Task: estimate the r2SCAN meta-GGA result for Zr<sub>2</sub>Ru<sub>3</sub>Sb<sub>2</sub> (space group R3m).
Answer: longitudinal e<sub>max</sub> 0.36 C/m², maximum longitudinal piezoelectric strain constant 2.2 pC/N, highest piezoelectric d constant for shear deformation 4.3 pC/N, magnitude of the hydrostatic piezoelectric coefficient d<sub>h</sub> 0.4 pC/N, longitudinal g<sub>max</sub> 5.4 mV m/N and largest squared electromechanical coupling coefficient for thickness vibration 0.1 %

Task: estimate the r2SCAN meta-GGA result for HgBeS2 (space group I-42d).
Answer: longitudinal e<sub>max</sub> 0.31 C/m², maximum longitudinal piezoelectric strain constant 3.5 pC/N, highest piezoelectric d constant for shear deformation 8.1 pC/N, magnitude of the hydrostatic piezoelectric coefficient d<sub>h</sub> 0.0 pC/N, longitudinal g<sub>max</sub> 26.3 mV m/N and largest squared electromechanical coupling coefficient for thickness vibration 0.5 %

Task: estimate the r2SCAN meta-GGA result for CuBe<sub>2</sub>GaSe<sub>4</sub> (space group I-42m).
Answer: longitudinal e<sub>max</sub> 0.18 C/m², maximum longitudinal piezoelectric strain constant 1.7 pC/N, highest piezoelectric d constant for shear deformation 3.4 pC/N, magnitude of the hydrostatic piezoelectric coefficient d<sub>h</sub> 0.0 pC/N, longitudinal g<sub>max</sub> 20.3 mV m/N and largest squared electromechanical coupling coefficient for thickness vibration 0.3 %

Task: estimate the r2SCAN meta-GGA result for Ba4Lu6O13 (space group Iba2).
Answer: longitudinal e<sub>max</sub> 0.40 C/m², maximum longitudinal piezoelectric strain constant 2.2 pC/N, highest piezoelectric d constant for shear deformation 3.3 pC/N, magnitude of the hydrostatic piezoelectric coefficient d<sub>h</sub> 3.5 pC/N, longitudinal g<sub>max</sub> 15.8 mV m/N and largest squared electromechanical coupling coefficient for thickness vibration 0.6 %